DFT results

According to r2SCAN+rVV10 shifted to the HSE06 gap, BaSr2Te3 (P-3m1, #164) has a theoretical onset above band gap of 0.67 eV, an onset of direct absorption at 10 per μm of 3.14 eV, a direct absorption at 589 nm of 0.00 per μm and an efficiency of an ideal solar cell 0.5 μm thick by direct absorption of 3.3 %.